First-principles data

optB88-vdW predicts that a Sn dopant on a Ti site in TiSi2 (P3_212) (1 out of 9) (remark: doubtful: it includes the strain energy of another functional's geometry) has a substitution energy of 4.4 eV.